First-principles data

- AgPt4Zn3 in I4/mmm: MACE-MPA-0 (machine-learned potential) bulk modulus K 159 GPa
- Pb3MgSe4 in R-3m: GFN1-xTB (tight binding) V/N 24.5 A^3/atom